{"compound": "the second transition state in the aqueous cleavage of the Si-H bond of SiH-H on an edge of a ten-atom cage cut from silicon and capped with H, as on a (100) face (a cluster model of silicon) by OH⁻ with N(CH3)4⁺", "system": "3 further explicit waters, etchant at 1 mol/L, its parts already together, associative path; at this point: Si-H breaks", "method": "ωB97M-V/SMD//B3LYP-D4", "Si-H Wiberg bond order (bond to the leaving group)": 0.14, "intrinsic atomic orbital charge on the central Si [e]": 0.69, "intrinsic atomic orbital charge on the leaving H [e]": -0.47}